{"formula": "Hf2SnN4", "sg": "Fd-3m", "case": "temperature: 300, bands: hse06, doping: 19", "xc": "Boltzmann transport at a constant relaxation time (r²SCAN's bands fitted to HSE06's, with spin-orbit coupling)", "thermopower at 300 K for 10¹⁹ cm⁻³ hole doping within the constant scattering time approximation [uV/K]": 338, "hole conductivity effective mass at 300 K and a carrier concentration of 10¹⁹ cm⁻³ [m₀]": 0.91, "Nv*K* (p-type, 10¹⁹ cm⁻³, 300 K)": 1.9, "p-type power factor maximised over carrier concentration at 300 K for a 10 fs scattering time [μW/(cm K²)]": 10.6, "maximum p-type power factor along the best axis at 300 K (τ = 10 fs) [μW/(cm K²)]": 10.6, "ratio of the maximum p-type power factor along the best axis to the worst-axis power factor at the same carrier concentration and 300 K": 1.0}
{"formula": "Au3TaTe4", "sg": "P-43m", "case": "temperature: 300, bands: hse06, doping: 19", "xc": "Boltzmann transport at a constant relaxation time (r²SCAN's bands fitted to HSE06's, with spin-orbit coupling)", "thermopower at 300 K for 10¹⁹ cm⁻³ hole doping within the constant scattering time approximation [uV/K]": 225, "hole conductivity effective mass at 300 K and a carrier concentration of 10¹⁹ cm⁻³ [m₀]": 0.37, "Nv*K* (p-type, 10¹⁹ cm⁻³, 300 K)": 1.9, "p-type power factor maximised over carrier concentration at 300 K for a 10 fs scattering time [μW/(cm K²)]": 4.8, "maximum p-type power factor along the best axis at 300 K (τ = 10 fs) [μW/(cm K²)]": 4.8, "ratio of the maximum p-type power factor along the best axis to the worst-axis power factor at the same carrier concentration and 300 K": 1.0}